When a (11$\bar{2}$0) slab of rhombohedral Ba-Rh-Zn compound BaRhZn$_{2}$ in R3m (4.4 Å slab) is calculated with DFT-PBEsol, the work function is 2.86 eV.
When a (101)-oriented slab of Mg-Zr compound Mg$_{3}$Zr$_{4}$ (roughly 9 Å in thickness, corresponding to a {771} face of the cubic parent) is calculated with DFT-PBEsol, the work function is 3.48 eV.
We ran DFT-r2SCAN on the (11-20) surface of Ru2CoNi in P-6m2 (7.8 Å film) (remark: doubtful) and found that its work function is 4.38 eV.
When a (10$\bar{1}$0) slab of hexagonal Y-Cu-Al compound Y$_{3}$CuAl$_{5}$ in P$\bar{6}$2m (6.0 Å slab) is calculated with r2SCAN+D3(BJ)-ATM, the work function is 3.37 eV.
We ran DFT-PBEsol on the (110) surface of Co3Cu in P4/mmm (8.7 Å film) and found that its work function is 4.79 eV.
We ran SCAN+rVV10 on a (10$\bar{1}$0) slab of hexagonal Sc-Pd-Sn compound ScPd$_{6}$Sn$_{2}$ in P$\bar{6}$2m (19.4 Å slab) and found that its work function is 4.77 eV.
We ran DFT-HSE06 on a (10$\bar{1}$0) slab of trigonal Hf$_{2}$N (dihafnium nitride) in P$\bar{3}$m1 (13.9 Å slab) and found that its work function is 3.54 eV.
We ran DFT (LDA) on a (010) slab of orthorhombic Ni$_{2}$Zr$_{2}$Ge$_{3}$ (nickel zirconium germanide) in Cmcm (8.5 Å slab) and found that its work function is 4.51 eV.
We ran optB88-vdW on a (11$\bar{2}$0) slab of hexagonal Hf$_{4}$AlC$_{2}$Te in P$\bar{6}$m2 (5.0 Å slab) and found that its work function is 3.99 eV.
We ran DFT-PBEsol on a (010) slab of monoclinic La-Rh-Ga compound La$_{2}$RhGa in P2$_{1}$/m (3.9 Å slab) and found that its work function is 3.06 eV.
When a (10$\bar{1}$0) slab of hexagonal MgSc$_{2}$B$_{6}$ (magnesium scandium boride) in P6/mmm (18.6 Å slab) is calculated with DFT-HSE06 (remark: doubtful), the work function is 3.81 eV.
When a (110)-oriented slab of Ru-Rh-Ni-Al compound Ru$_{2}$Rh$_{2}$NiAl$_{5}$ (roughly 8 angstroms thick) is calculated with vdW-DF3-opt1, the work function is 4.94 eV.
We ran GAM on a (100) slab of tetragonal Ta-V-Fe compound Ta$_{6}$VFe in I4/mmm (11.2 Å slab) and found that its work function is 4.53 eV.
When a (0001) slab of hexagonal Mg-Pd-Al compound Mg$_{2}$PdAl in P6$_{3}$/mmc (8.6 Å slab) is calculated with DFT-r2SCAN, the work function is 2.98 eV.
When a (010) slab of orthorhombic IrB (iridium monoboride) in Pnma (3.8 Å slab) is calculated with DFT-HSE06 (remark: doubtful), the work function is 5.19 eV.
When a (10$\bar{1}$0)-oriented slab of Mg-Zr-Al compound MgZrAl (film thickness ~14 Å, plane indexed on the ordered lattice, Si replacing the outermost Al atoms) is calculated with HISS, the work function is 3.94 eV.
When a (101)-oriented slab of Sc-Zr-Ga compound Sc$_{2}$ZrGa$_{2}$ (roughly 12 angstroms thick, using the ordered phase's crystallographic axes) is calculated with DFT-PBEsol, the work function is 3.50 eV.
We ran WC on a (110)-oriented slab of Au-Zn-Ga compound AuZn$_{2}$Ga (roughly 7 angstroms thick) and found that its work function is 4.48 eV.
We ran DFT-PBEsol on a (0001)-oriented slab of Cr$_{3}$N$_{2}$ (chromium nitride) (~7 Å thick, outermost N replaced by O) and found that its work function is 5.18 eV.
When the (11-20) surface of CoNi2InSb in P-6m2 (6.2 Å film) is calculated with SCAN+rVV10, the work function is 4.59 eV.
When a (0001) slab of rhombohedral Ti-V-Mo compound Ti$_{2}$VMo$_{2}$ in R$\bar{3}$m (9.0 Å slab) is calculated with GAM, the work function is 3.31 eV.
When a (101)-oriented slab of Mg-Hf-Zn compound Mg$_{2}$HfZn$_{3}$ (roughly 12 Å in thickness, corresponding to a {310} face of the cubic parent) is calculated with r2SCAN-L, the work function is 4.00 eV.
We ran DFT-PBEsol on the (110) surface of Co5Si in P4/mmm (7.3 Å film) and found that its work function is 4.82 eV.
We ran DFT-HSE06 on a (100) slab of tetragonal Sn-Hg-Bi compound Sn$_{2}$HgBi$_{2}$ in P4/mbm (8.6 Å slab) (remark: doubtful) and found that its work function is 4.17 eV.
When the (110) surface of Fe2Al in I41/amd (3.8 Å film) is calculated with DFT-HSE06, the work function is 4.01 eV.
When a (100) slab of tetragonal Pd-Ni compound Pd$_{3}$Ni in I4/mmm (3.8 Å slab) is calculated with vdW-DF-cx, the work function is 4.87 eV.
We ran DFT-HSE06 on a (101) slab of tetragonal Y-Ni-Cu compound YNi$_{2}$Cu$_{4}$ in I4/mmm (3.8 Å slab) and found that its work function is 4.57 eV.
When a (001) slab of tetragonal Cr-Ir compound CrIr$_{4}$ in I4/m (7.5 Å slab) is calculated with DFT-r2SCAN, the work function is 5.23 eV.
We ran HSE12s on the (010) surface of Au6Ag2In in C2/m (8.3 Å film) and found that its work function is 4.65 eV.
When the (100) surface of HfSnSe2Te2 in C2/m (6.2 Å film) is calculated with WC, the work function is 5.62 eV.
When a (010)-oriented slab of Mg-Ni-Ga compound Mg$_{2}$NiGa$_{3}$ (film thickness ~8 Å, plane indexed on the ordered lattice, Li replacing the outermost Mg atoms) is calculated with DFT-HSE06, the work function is 3.32 eV.
When a (100) slab of tetragonal Nb-V-Pd compound Nb$_{6}$VPd in I4/mmm (9.1 Å slab) is calculated with optB88-vdW, the work function is 4.59 eV.